Simulation summary

The reaction Ru(EtCp)* + H2 → RuH(EtCp)* + H* (with that H on an atom that held the fragment) on amorphous HfO2 at 6.7 OH·nm⁻² bearing the O-Ru(EtCp)* species left when Ru(EtCp)(dmpd) reacts with O-H* and loses its dmpd ligand as Hdmpd (1.19 nm² cell) was studied in optB88-vdW//r2SCAN+rVV10 (remark: not checked against measurements; one patch of a glass that a learned potential made; the reference surface relaxed to a lower form), where its reaction energy (from the separated reactants to the adsorbed products, with the surface annealed) equals 0.45 eV.

The reaction O-H* + HfCl4 → O-HfCl3* + HCl at a full inhibitor layer of octylphosphonic acid (bound by OctPO3H2 + OH* → PC8H18O3* + H2O; 4.1 per nm²), less one molecule per cell, on amorphous SiO2 with 4.1×10¹⁴ OH/cm² (1.45 nm² cell) was studied in rev-vdW-DF2//r2SCAN+rVV10 (remark: not checked against measurements; one patch of a glass that a learned potential made; the reference layer relaxed to a lower form; the slab has a lower form), where its reaction energy (from the separated reactants to the adsorbed products) equals -0.94 eV and its reaction energy (from the separated reactants to the separated products) equals -0.85 eV.

The reaction MoO2Cl2 → MoOCl2* + O* at a full inhibitor layer of butanal (bound by butanal → C4H7O* + ½ H2; 3.8 per nm²) on bare Ru(0001) (1.57 nm² cell) was studied in optB88-vdW//r2SCAN+rVV10 (remark: not checked against measurements; the inhibitors move aside, over an unknown barrier), where its reaction energy (from the separated reactants to the adsorbed products) equals -1.48 eV.

Within r2SCAN+rVV10, the reaction AlMe2(OiPr) → AlMe(OiPr)* + Me* (AlMe2(OiPr) = isopropoxodimethylaluminium) at a full inhibitor layer of butanethiol (bound by BuSH → C4H9S* + ½ H2; 6.1 per nm²), less one molecule per cell, on clean tungsten (110) surface (1.48 nm² cell) (remark: not checked against measurements; the inhibitors move aside, over an unknown barrier; the reference layer relaxed to a lower form) is found to have a reaction energy (from the separated reactants to the adsorbed products) of -1.01 eV.

Within rev-vdW-DF2//r2SCAN+rVV10, the reaction Ru(tmm)(CO)3 → Ru(tmm)(CO)2* + CO* (Ru(tmm)(CO)3 = tricarbonyl(trimethylenemethane)ruthenium) at a full inhibitor layer of iodoethane (bound by EtI → C2H5* + I*; 1.7 per nm²), less one molecule per cell, on bare TiN(100) (1.78 nm² cell) (remark: not checked against measurements) is found to have a reaction energy (from the separated reactants to the adsorbed products) of -1.37 eV.

The reaction [C3H7O]* + Ru(EtCp)2 → EtCp* + [C3H7O]Ru(EtCp) (Ru(EtCp)2 = bis(ethylcyclopentadienyl)ruthenium) at a full inhibitor layer of isopropanol (bound by iPrOH → C3H7O* + ½ H2; 3.4 per nm²) on clean copper (111) surface (1.48 nm² cell) was studied in r2SCAN+rVV10 (remark: not checked against measurements), where its reaction energy (from the separated reactants to the separated products) equals 2.53 eV.

The reaction O-H* + Ru(tmm)(CO)3 → O-Ru(CO)3(tmm·H)* (Ru(tmm)(CO)3 = tricarbonyl(trimethylenemethane)ruthenium) at a full inhibitor layer of ethanol (bound by EtOH + OH* → C2H5O* + H2O; 3.4 per nm²), less one molecule per cell, on amorphous MoO3, OH coverage 4.1 nm⁻² (native MoOx model) (1.46 nm² cell) was studied in r2SCAN+rVV10 (remark: not checked against measurements; one patch of a glass that a learned potential made), where its reaction energy (from the separated reactants to the adsorbed products) equals -1.23 eV.

The reaction Si-H* + MoCl5 → Si-Cl* + MoHCl4 on OH/H-terminated Si(100)-(2×1) (one of each per dimer, all OH on the same side of the dimer row) (1.18 nm² cell) was studied in optB88-vdW//r2SCAN+rVV10 (remark: not checked against measurements), where its reaction energy (from the separated reactants to the adsorbed products) equals -0.81 eV, its reaction energy (from the separated reactants to the separated products) equals -0.16 eV and its desorption energy of the gaseous product equals 0.66 eV.

The reaction Ru(EtCp)2 → Ru(EtCp)* + EtCp* (Ru(EtCp)2 = bis(ethylcyclopentadienyl)ruthenium) on bare c-TaN(100) (distorted) (1.54 nm² cell) was studied in r2SCAN+rVV10 (remark: not checked against measurements; a structure isn't fully relaxed; the ideal slab's distortion is peculiar to this cell), where its reaction energy (from the separated reactants to the adsorbed products, with the surface annealed) equals -2.62 eV.

The reaction Cl* + Hf(NMe2)4 → NMe2* + HfCl(NMe2)3 (Hf(NMe2)4 = tetrakis(dimethylamido)hafnium) on β-Si3N4(0001) covered with Cl (6.0 nm⁻²) and NH (6.0 nm⁻²) (1.50 nm² cell) was studied in optB88-vdW//r2SCAN+rVV10 (remark: not checked against measurements), where its reaction energy (from the separated reactants to the adsorbed products) equals -1.53 eV, its reaction energy (from the separated reactants to the separated products) equals -0.81 eV and its desorption energy of the gaseous product equals 0.72 eV.

The reaction MoO2Cl2 → MoO2Cl* + Cl* at a full inhibitor layer of iodoethane (bound by EtI → C2H5* + I*; 2.6 per nm²), less one molecule per cell, on clean molybdenum (110) surface (1.54 nm² cell) was studied in r2SCAN+rVV10 (remark: not checked against measurements; the inhibitors move aside, over an unknown barrier), where its reaction energy (from the separated reactants to the adsorbed products) equals -5.00 eV.